Computed values

## (101̄0) ScGaO₃ surface (space group P6₃/mmc, no. 194), 8.6-Å-thick slab
r²SCAN+rVV10 results
E_vac − E_VBM: 5.5 eV